Simulation summary

Calculations on the (101) face of W5Si3-type Cr<sub>5</sub>Si<sub>3</sub> with r²SCAN yield a work function of 4.42 eV. Calculations on the (103) surface of Li2HgSiSe4 (I-42m) with r²SCAN+rVV10 yield a surface energy of 0.48 J/m2.